Q: What does r2SCAN+U give for GaGeMoO$_{6}$ [P4$_{2}$nm] (at 300 K)?
A: The upper cut-off frequency enclosing 50% of the integrated spectral thermal conductivity κ(ω) for 100 nm grains is 129 1/cm and the upper cut-off frequency enclosing 90% of the integrated spectral thermal conductivity κ(ω) for 100 nm grains is 273 1/cm.

Task: estimate the r²SCAN result for Ba3Ru2O9 [R-3c] (at 300 K).
Answer: upper cut-off frequency enclosing 50% of the integrated spectral thermal conductivity κ(ω) for 100 nm grains 46 1/cm and upper cut-off frequency enclosing 90% of the integrated spectral thermal conductivity κ(ω) for 100 nm grains 158 1/cm